Computed values

Within r²SCAN+rVV10, Zr<sub>3</sub>Bi<sub>2</sub> (R-3m, #166) (on the lattice of Ti3Bi2) is found to have a density of states within about 0.2 eV of the Fermi level of 0.440 states/eV per atom.

Within rev-vdW-DF2, CaAg<sub>3</sub>Ga<sub>2</sub> (Cmmm, #65) (+2% biaxial strain in the (001) plane, other dimensions held) is found to have a density of states within about 0.2 eV of the Fermi level of 0.367 states/eV per atom and a mean in-plane stress, positive in tension of 2.680 GPa.

Within r²SCAN+rVV10, TaZrC (P3m1) is found to have a density of states within about 0.2 eV of the Fermi level of 0.945 states/eV per atom, a mean Fermi velocity of 2.940 10⁵ m/s, a Drude plasma energy (mean over directions) of 4.428 eV, a Drude plasma energy (in the basal plane) of 4.444 eV, a Drude plasma energy (along c) of 4.396 eV and a resistivity times mean free path, ρλ (mean over directions) of 8.730 10⁻¹⁶ Ω m².

Rh<sub>2</sub>PdZn<sub>3</sub> (P4/mmm, #123) (-0.5% biaxial strain in the (100) plane) was studied in DFT-LDA, where its density of states within about 0.2 eV of the Fermi level equals 0.421 states/eV per atom.

HfAg2In (Fm-3m) was studied in r²SCAN-L, where its density of states within about 0.2 eV of the Fermi level equals 0.363 states/eV per atom and its mean Fermi velocity equals 6.920 10⁵ m/s.

Ti<sub>2</sub>MoAl (Fm-3m, #225) was studied in HSE06 hybrid DFT, where its density of states within about 0.2 eV of the Fermi level equals 0.522 states/eV per atom and its mean Fermi velocity equals 3.890 10⁵ m/s.

Within r2SCAN meta-GGA, Ru<sub>4</sub>GeSi (P4/mmm, #123) is found to have a density of states within about 0.2 eV of the Fermi level of 1.206 states/eV per atom.

γ2′-CdAu was studied in r2SCAN meta-GGA, where its density of states within about 0.2 eV of the Fermi level equals 0.281 states/eV per atom, its mean Fermi velocity equals 12.88 10⁵ m/s, its Drude plasma energy (mean over directions) equals 8.980 eV and its resistivity times mean free path, ρλ (mean over directions) equals 9.063 10⁻¹⁶ Ω m².

RuAu<sub>5</sub> (Cmmm, #65) was studied in WC, where its density of states within about 0.2 eV of the Fermi level equals 0.934 states/eV per atom, its spin polarisation near the Fermi level equals -46.05 % and its largest spin moment on one atom equals 1.190 μB.

Within optB86b-vdW+U, Gd3ScC (Pm-3m) (on the lattice of Gd3ScO) is found to have a density of states within about 0.2 eV of the Fermi level of 1.227 states/eV per atom, a spin polarisation near the Fermi level of 14.80 % and a largest spin moment on one atom of 7.014 μB.

CuAu<sub>2</sub>NiIn (P3m1, #156) (on the lattice of CuAu2AgIn) was studied in DFT-LDA, where its density of states within about 0.2 eV of the Fermi level equals 0.605 states/eV per atom.

Within DFT-LDA, V2AgPd5 (I4/mmm) (remark: not the ground state) is found to have a density of states within about 0.2 eV of the Fermi level of 1.213 states/eV per atom, a spin polarisation near the Fermi level of 93.34 % and a largest spin moment on one atom of 1.576 μB.

Within r2SCAN meta-GGA, HfZnGa<sub>2</sub> (P4/mmm, #123) (on the lattice of TiZnGa2) is found to have a density of states within about 0.2 eV of the Fermi level of 0.209 states/eV per atom, a mean Fermi velocity of 10.03 10⁵ m/s, a Drude plasma energy (mean over directions) of 6.526 eV, a Drude plasma energy (in the basal plane) of 6.400 eV, a Drude plasma energy (along c) of 6.771 eV and a resistivity times mean free path, ρλ (mean over directions) of 13.36 10⁻¹⁶ Ω m².

HfTaNi<sub>4</sub>Si<sub>4</sub> (Cmmm, #65) was studied in HSE06 hybrid DFT, where its density of states within about 0.2 eV of the Fermi level equals 0.336 states/eV per atom.

Within DFT (PBEsol), TaCr<sub>2</sub>SiC<sub>4</sub> (P3m1, #156) (at 4.5 GPa) is found to have a density of states within about 0.2 eV of the Fermi level of 0.435 states/eV per atom, a spin polarisation near the Fermi level of 16.52 % and a largest spin moment on one atom of 1.424 μB.

ScFeGa<sub>5</sub> (P4/mmm, #123) was studied in WC, where its density of states within about 0.2 eV of the Fermi level equals 0.446 states/eV per atom.